Calculated properties

Ni2Pd4Cu3Sn3 in P3m1 | GGA-PBEsol | volume: 14.5 Å³/atom
VFeGaC in P-3m1 | r²SCAN | magnetic moment: 0.39 μB/atom